Simulation summary

Q: What does r2SCAN meta-GGA give for the (11-20) face of GaInP2 (P3m1, #156) (slab thickness = 10.0 Å)?
A: The ionization energy is 5.5 eV.

Q: What does PBE+D3(BJ) give for a nanosheet of 1T-tin diselenide (1 monolayer)?
A: The electron affinity is 5.2 eV.
Experiment gives SnSe2 (P-3m1) an electron affinity of 5.18 eV (n-type).